First-principles data

GGA-PBEsol predicts that Ti2SiC (P4/mmm) (+1% uniaxial strain along [100], other dimensions held) has a DOS within ~0.2 eV of E_F of 0.217 states/eV per atom, a ⟨v_F⟩ of 3.221 10⁵ m/s, an E_strained − E_unstrained of 1.138 meV/atom and a tension-positive uniaxial stress of 2.812 GPa.